Calculated properties

Calculations on Ga2Ba6O (No. 14) with r2SCAN yield a bulk modulus K of 18 GPa.

Calculations on WCu3O6 (No. 205) with r2SCAN yield an E_f of -1.4 eV/atom.

With r2SCAN, we obtain for a (041)-oriented MgNi2O5 surface (No. 63) an E_surf of 0.5 J/m^2.

With the study of doping limits (r2SCAN, against HSE06's band edges), we obtain for La4Ti3O12 (R-3) an upper limit of the Fermi level under n-type doping, measured down from the CBM of 0.24 eV.